DFT results

crystal; symmetry; system; theory; remark; result
a shorted capacitor of tetragonal (P4mm) BaTiO3 (001) between Ir-ended IrAl(001) electrodes; -; 16 cation planes thick, ending in TiO2 below and BaO above, CsCl-type IrAl strained to fit the film, abrupt single-domain model, at the top electrode; LDA on r2SCAN+rVV10 geometries; "the same calculation in r2SCAN+rVV10 missed its lab check; the electrode is strained by up to 6.2%; a band edge may be pinned at the Fermi level; carriers spilled into the film in r2SCAN+rVV10, so barriers and fields reflect a pinned band edge, not the interface; includes any change in the interface's bonding"; electron barrier change ΔΦn upon polarization switching (away from the electrode minus toward it) -0.77 eV
nickel monoaluminide; Pm-3m, No. 221; in tension along [211], other stresses relaxed; PBEsol; not checked against measurements; nominal tensile strain at the stress maximum 20 %
clean (100)-oriented TiN surface; -; "tricarbonyl(trimethylenemethane)ruthenium adsorbed on a full inhibitor layer of pivalic acid (bound by tBuCOOH → C5H9O2* + ½ H2; 3.9 per nm²), less one molecule per cell,, 1.78 nm² cell, gas at 10 Pa"; transition-state theory on optB88-vdW//r2SCAN+rVV10; "not checked against measurements; with estimated vibrations"; lg θeq for molecular adsorption at 250 °C, with no reactions considered -8.9
the gas-phase ion-pair formation e⁻ + ZrF2Cl2 → ZrF2Cl⁺ + Cl⁻ + e⁻; -; -; ωB97M-V//ωB97X-D3(BJ); not checked against measurements; thermochemical onset at 0 K 9.32 eV
hexagonal lanthanum oxide; -; O monovacancy adjacent to Si on the La site, in its lowest form at each charge; r2SCAN; not checked against measurements; "triple donor level (+3/+2) above Ev 2.95 eV; pressure dependence of the (+3/+2) level above EV, d(ET − EV)/dP -10 meV/GPa; pressure derivative of the (+3/+2) level depth below the conduction-band minimum 12 meV/GPa"
the Σ33 (441)[1-10] symmetric tilt grain boundary in CsCl-type RuAl; -; -; r2SCAN + Landauer transport; this method missed its lab check on pure metals' clean boundaries; "RA 0.811 fΩ m²; 1 − T̄ (T̄ = mean electron transmission probability) 52.6 %; area-normalized Landauer conductance 0.6487 ×10¹⁵ S/m²"
pristine (-111) facet of m-ZrO2; -; "S atom (in SH; bonded to H, and to Zr of the surface) of reacted H2S (split into SH (on Zr) and H (on O)), coverage 0.75 per nm²"; r2SCAN ΔSCF on r2SCAN+rVV10 geometries; "its lab check passed, but had no case like this; other products may be lower"; EB(S 2p3/2) (adsorbate-free surface E_vac = 0, calibrated to one experimental line) 166.61 eV
a-InGaZnO (In:Ga:Zn = 3:1:2); -; "O atom (bonded to 2 In and 1 Ga; 3.54 Å from the defect) at interstitial H (charge -1; as a hydroxyl; nearest metals Zn at 2.3 Å, Ga at 2.4 Å, Zn at 2.7 Å, In at 2.8 Å and Ga at 2.8 Å)"; r2SCAN; "such values missed their lab check; a learned potential made the glass; it may ionize in a larger cell; metals trap two of the electrons, and in HSE06 such forms are almost never as stable as charge +1; includes a lasting rearrangement of the glass"; "¹⁷O quadrupole coupling constant (C_Q) -2.58 MHz; asymmetry parameter of the nuclear quadrupole interaction 0.88"